DFT results

Crystal & Symmetry & Functional & Seebeck coefficient α at room temperature without doping [μV/K] & Seebeck coefficient α at 600 K without doping [μV/K] & Seebeck coefficient α at 900 K without doping [μV/K] \\
\hline
BaAl2Ge2 & Pnma & HSE06+SOC & -8 & -24 & -29 \\